Within isotropic Eliashberg theory in r²SCAN, LaRh3P in #107 is found to have a T_c from the isotropic Eliashberg equations using r2SCAN with any SOC correction applied of 0.2 K.